{"compound": "3C-SiC", "system": "interstitial C (C_i), 3C polytype, charge +1, spin 1/2, about D2 symmetry, nucleus: Si with 4 C at 1.86 to 1.89 Å, 4.4 Å from the atom with the most spin, mean of 4 alike", "method": "HSE06", "net spin on the atom (in its Voronoi cell) [electrons]": 0.010, "net s spin on the atom (in its PAW sphere) [electrons]": 0.002, "net p spin on the atom (in its PAW sphere) [electrons]": 0.004, "net d spin on the atom (in its PAW sphere) [electrons]": 0.001}
{"compound": "β-Si3N4", "space_group": "P6_3/m, #176", "system": "O–C complex (O_i–C_N), charge 0, spin 1/2, on the N site with 3 Si at a mean 1.74 Å, about Cs symmetry, nucleus: C with 1 O at 1.37 Å and 3 Si at 1.85 to 1.89 Å, part of the defect, 1.37 Å from the atom with the most spin", "method": "r²SCAN on HSE06 geometries", "net spin on the atom (in its Voronoi cell) [electrons]": 0.133}
{"compound": "monoclinic HfZrO4", "space_group": "Pc, #7", "system": "vacancy–Al complex (v_O–Al_Hf), polar orthorhombic phase, Hf and Zr in alternate (001) planes, charge 0, spin 1/2, on the O site with 2 Hf and 2 Zr at a mean 2.19 Å, about C1 symmetry, nucleus: Hf with 6 O at 2.03 to 2.21 Å, with the most spin", "method": "PBEsol on HSE06 geometries", "net spin on the atom (in its Voronoi cell) [electrons]": 0.251}
{"compound": "Si", "system": "C–Ge complex (C_i–Ge_Si), charge +1, spin 1/2, about Cs symmetry, nucleus: Si with 1 C at 1.77 Å and 2 Si at 2.29 Å, 1.77 Å from the atom with the most spin", "method": "DD-PBE0 on HSE06 geometries", "remark": "sensitive to the k-mesh", "net spin on the atom (in its Voronoi cell) [electrons]": 0.012}
{"compound": "monoclinic HfO2", "space_group": "P21/c", "system": "Ta on Hf's site, charge -1, spin 1, about C1 symmetry, nucleus: Hf with 7 O at 2.04 to 2.26 Å, 3.39 Å from the atom with the most spin", "method": "PBEsol on HSE06 geometries", "net spin on the atom (in its Voronoi cell) [electrons]": 0.032}
{"compound": "alpha-quartz SiO2", "space_group": "P3221", "system": "C on O's site next to N on O's site, charge 0, spin 1/2, about C1 symmetry, nucleus: Si with 3 O at 1.61 to 1.63 Å and 1 N at 1.76 Å, 2.94 Å from the atom with the most spin", "method": "HSE06", "net spin on the atom (in its Voronoi cell) [electrons]": 0.015, "net s spin on the atom (in its PAW sphere) [electrons]": 0.001, "net p spin on the atom (in its PAW sphere) [electrons]": 0.004, "net d spin on the atom (in its PAW sphere) [electrons]": 0.005}
{"compound": "β-Ga2O3", "system": "W substituting for Ga (W_Ga), charge +2, spin 1/2, on the Ga site with 6 O at a mean 2.00 Å, about Cs symmetry, nucleus: O with 2 Ga at 1.89 to 2.04 Å and 1 W at 1.93 Å, 1.93 Å from the atom with the most spin, mean of 2 alike", "method": "r²SCAN on HSE06 geometries", "net spin on the atom (in its Voronoi cell) [electrons]": 0.050}
{"compound": "bixbyite Y2O3", "system": "missing Y atom (v_Y), charge 0, spin 1/2, on the Y site with 6 O at a mean 2.28 Å, about C2 symmetry, nucleus: Y with 6 O at 2.23 to 2.35 Å, 5.02 Å from the atom with the most spin, mean of 2 alike", "method": "DD-PBE0 on HSE06 geometries", "net spin on the atom (in its Voronoi cell) [electrons]": 0.001}
{"compound": "monoclinic InGaZnO4", "space_group": "P2/m, #10", "system": "vacancy–Si complex (v_Ga–Si_Ga), Ga and Zn ordered in rows, charge -1, spin 1/2, about C1 symmetry, nucleus: Si with 4 O at 1.60 to 1.68 Å, part of the defect, 5.35 Å from the atom with the most spin", "method": "r²SCAN on HSE06 geometries", "remark": "this charge is never the stable one", "net spin on the atom (in its Voronoi cell) [electrons]": 0.000}
{"compound": "zincblende SiGe", "space_group": "F-43m, #216", "system": "interstitial Fe (Fe_i), an ordered alloy, charge +1, spin 3/2, about C3v symmetry, nucleus: Ge with 4 Si at 2.38 to 2.40 Å, 4.89 Å from the atom with the most spin", "method": "HSE06", "net spin on the atom (in its Voronoi cell) [electrons]": 0.019, "net s spin on the atom (in its PAW sphere) [electrons]": 0.002, "net p spin on the atom (in its PAW sphere) [electrons]": 0.013}
{"compound": "GaAs", "system": "interstitial N (N_i), charge 0, spin 1/2, about C2v symmetry, nucleus: Ga with 4 As at 2.46 to 2.49 Å, 6.28 Å from the atom with the most spin, mean of 2 alike", "method": "r²SCAN on HSE06 geometries", "net spin on the atom (in its Voronoi cell) [electrons]": 0.009}
{"compound": "zinc-blende GaP", "space_group": "F-43m", "system": "vacancy of Ga next to a vacancy of P, charge -1, spin 1/2, about Cs symmetry, nucleus: Ga with 4 P at 2.36 to 2.39 Å, 6.78 Å from the atom with the most spin", "method": "PBEsol on HSE06 geometries", "remark": "this charge is never the stable one", "net spin on the atom (in its Voronoi cell) [electrons]": 0.007}
{"compound": "HfSiO4", "space_group": "I41/amd", "system": "vacancy of Si, charge -2, spin 1, about C2 symmetry, nucleus: Si with 4 O at 1.62 to 1.63 Å, 3.73 Å from the atom with the most spin, mean of 2 alike", "method": "DD-PBE0 on HSE06 geometries", "remark": "this charge is never the stable one", "net spin on the atom (in its Voronoi cell) [electrons]": 0.009}
{"compound": "monoclinic ZrO2", "system": "H–vacancy complex (H_i–v_O), charge -2, spin 1/2, on the O site with 4 Zr at a mean 2.21 Å, about C1 symmetry, nucleus: Zr with 6 O at 2.08 to 2.27 Å, 3.44 Å from the atom with the most spin", "method": "r²SCAN on HSE06 geometries", "net spin on the atom (in its Voronoi cell) [electrons]": 0.126}
{"compound": "hexagonal La2O3", "space_group": "P-3m1, #164", "system": "oxygen divacancy (v_O–v_O), charge -3, spin 3/2, on the O site with 4 La at a mean 2.39 Å and the O site with 4 La at a mean 2.39 Å, about C2h symmetry, nucleus: La with 5 O at 2.40 to 2.90 Å, with the most spin, mean of 2 alike", "method": "DD-PBE0 on HSE06 geometries", "remark": "the ground state is unsure", "net spin on the atom (in its Voronoi cell) [electrons]": 0.540}
{"compound": "α-Al2O3", "space_group": "R-3c, #167", "system": "Zn substituting for Al (Zn_Al), charge +1, spin 1, about C3 symmetry, nucleus: Al with 6 O at 1.84 to 1.96 Å, 1.9 Å from the atom with the most spin, mean of 3 alike", "method": "PBEsol on HSE06 geometries", "net spin on the atom (in its Voronoi cell) [electrons]": -0.002}